Computed values

With r²SCAN, we obtain for monoclinic K2HgSeTe (P2_1/m, No. 11) an electron effective mass m* of 0.21 mₑ.